First-principles data

| Crystal | Case | Functional | Remark | Result |
|---|---|---|---|---|
| clean (010) surface of β-Ga2O3 | Mo atom (in ClMoO2; bonded to 2 O and Cl, and to 2 O of the surface) of reacted MoO2Cl2 (split into ClMoO2 (on Ga and O) and Cl (on Ga)), coverage 0.73 per nm² | r2SCAN+rVV10 | the surface is metastable, as it has a lower form; other products may be lower | length of the shortest molybdenum–oxygen bond 1.67 Å; d_max(Mo–O) 1.76 Å; d(Mo–Cl) 2.70 Å; shortest Mo–O bond length to the surface 1.80 Å; d_max(Mo–O_surf) 1.99 Å; height relative to the topmost heavy atom of the surface before adsorption 1.6 Å |
| zinc-blende ZnS(110), with one H2S for each top Zn, a third of them split into SH and H | Mo atom (bonded to 2 O and 2 Cl, and to S of the surface) of intact adsorbed MoO2Cl2, coverage 0.82 per nm² | r2SCAN+rVV10 | the surface is metastable, as it has a lower form | length of the shortest molybdenum–oxygen bond 1.68 Å; d_max(Mo–O) 1.71 Å; length of the shortest molybdenum–chlorine bond 2.28 Å; d_max(Mo–Cl) 2.34 Å; Mo–S bond length to the surface 2.66 Å; height relative to the topmost heavy atom of the surface before adsorption 2.0 Å |